At the transition-state theory on r²SCAN+rVV10 (no better than guessing on published processes) level, the initial uptake of bis(acetylacetonato)dicarbonylruthenium with no inhibitor on amorphous WO3 with 4.1 OH per nm² (a model of tungsten's native oxide) versus amorphous SiO2 with 4.1 OH per nm² (precursor at 10 Pa) (remark: this method missed its lab check on sticking probabilities; first steps on ideal surfaces, not a film's selectivity; one patch of a glass that a learned potential made; the limits are for a further step that takes 1 s or no time; the slab has a lower form; this approach missed its lab check on selectivity; uptake on SiO2 is rough; uptake on oxidised W may be too high) shows a lower limit of log10 of the uptake rate on oxidised W over that on SiO2 at 150 °C of 2.0 and an upper end of the estimated range of log10 of the oxidized W to SiO2 uptake rate ratio at 150 °C of 7.0.